When Cd₅OS₄ [I-4m2] is calculated with r²SCAN+rVV10, the crystal density is 5.14 g/cm^3, the energy relative to the most stable decomposition products is 53 meV per atom and the E_coh is 3.02 eV/atom.

We ran DFT-r2SCAN on a neutral V_{O} center in CuO₃Ta [R-3c] (O-rich limit) and found that its formation energy E_f is 4.45 eV.

When the BaMn₂O₃(010) surface [Immm] is calculated with DFT-r2SCAN, the γ_surf is 0.80 J/m^2.

We ran DFT-r2SCAN on the Au₉NaZn₃(001) surface [C2/m] (remark: on (001), next to Au and Zn) and found that its r2SCAN energy of H₂ fragments coadsorbed on neighboring sites is 0.63 eV.

We ran the study of a defect (r²SCAN, against HSE06's band edges, with one trapped carrier's self-interaction removed) on a Sc_{Ti} center in O₅Pb₃Ti [P2₁] and found that its E_f(defect) at EF = (EV + EC)/2 for the most favorable chemical potentials is 0.56 eV.

We ran DFT-r2SCAN on the ordered MgSe₀.₅S₀.₅(112) surface [P-4m2] (remark: on (112), next to Mg and S) and found that its kinetic barrier to dissociation of surface-bound H₂ with the r2SCAN meta-GGA is 1.31 eV, its H₂ dissociation barrier starting from the gas-phase molecule at the r2SCAN level is 1.169 eV, its r2SCAN energy of H₂ fragments coadsorbed on neighboring sites is 1.14 eV and its TS energy for H₂ bond scission calculated with the r2SCAN meta-GGA is 1.17 eV.

When AgAsS [Pnma] is calculated with DFT-HSE06, the computed bandgap energy is 0.61 eV.

We ran HSE06, as a correction to r²SCAN+rVV10 on the tetradymite Bi₁₄S₈Te₁₃(0001) surface [R-3] and found that its ionization energy (HSE06) is 5.09 eV and its EA (HSE06, most stable surface) is 4.50 eV.

When Ag5Al4 [Cmcm] is calculated with DFT-r2SCAN, the average formation energy E_f for a vacancy set is 0.28 eV.

We ran DFT-r2SCAN on Ca₂IrSi [P2₁/m] and found that its formation energy from the elements is -0.64 eV/atom.

We ran the study of doping limits (r²SCAN+rVV10, against HSE06's band edges) on AgAlCd₂Se₄ [I-42m] and found that its n-type doping limit below the conduction band minimum is 0.35 eV, its VBM-referenced Fermi energy at the hole-doping limit is 0.58 eV and its max(n-type doping limit below CBM, p-type doping limit above VBM) is 0.58 eV.

We ran DFT-HSE06 on Ho₃Te₂Tl [Immm] (remark: 4f levels left out) and found that its computed bandgap energy is 0.00 eV.

When Dy₂Pt₃Si₅ [Ibam] is calculated with DFT-r2SCAN, the bulk modulus is 159 GPa.

When the (112) surface of α-WB [I41/amd] is calculated with RPBE, the H adsorption energy (RPBE) is -0.08 eV, the ΔE_ads(OH) at the RPBE level is -0.289 eV and the ΔE_H* − ΔE_OH* from RPBE is 0.20 eV.

We ran r²SCAN+rVV10 on Hg₅Tl₇ [C2/m] and found that its bulk modulus is 36 GPa.

We ran DFT-r2SCAN on the (20-21) surface of Th2Al3Si [P6/mmm] and found that its γ_surf is 1.16 J/m^2.